Within hybrid DFT (HSE06), LaSc3S4 (No. 221) ((001)-plane biaxial strain: +0.75%) is found to have a theoretical E_gap of 0.00 eV.
calcium disulphide (No. 140) was studied in DD-PBE0, where its theoretical E_gap equals 2.27 eV.
Within hybrid DFT (HSE06), ScInN2 (No. 160) is found to have a theoretical E_gap of 2.22 eV.
Within DD-r2SCANH, Al4SiGe3P4 (No. 8) ((001)-plane biaxial strain: +1%) is found to have a theoretical E_gap of 1.27 eV.
Within hybrid DFT (HSE06), W2SnS5Te (No. 8) is found to have a theoretical E_gap of 0.76 eV.
Within HSE12, Hf2Zr2Se7Te (Pm) is found to have a theoretical E_gap of 0.61 eV.
Cs3K3TeS2Se3 (R3) was studied in hybrid DFT (HSE06), where its theoretical E_gap equals 1.92 eV.
Within DD-RSH-CAM, BaCa2Br6 (No. 162) (+2.4% [0001] uniaxial strain, lateral dimensions fixed) is found to have a theoretical E_gap of 7.63 eV.
Within vdW-DF3-opt1, K2PtS2 (No. 36) (under an applied pressure of 2 GPa) is found to have a theoretical E_gap of 1.26 eV.
LaLuScCu3 (I4/mmm) was studied in N12, where its theoretical E_gap equals 0.00 eV.
Within DFT (PBEsol), Ba2ZnCu (No. 123) (lattice fixed to that of Ba2AuCu) is found to have a theoretical E_gap of 0.00 eV.
manganese monosulfide (No. 36) was studied in B3PW91, where its theoretical E_gap equals 3.68 eV.